Computed values

HSE06 on r2SCAN geometries gives an O atom (bonded to 2 In and 2 Zn at 2.00 to 2.15 Å) in amorphous InGaZnO4 (cooled at 3 K/ps) (defect-free, quenched sample 5) (remark: such values missed their lab check; a learned potential made the glass) a quadrupole coupling C_Q of ¹⁷O of -4.63 MHz.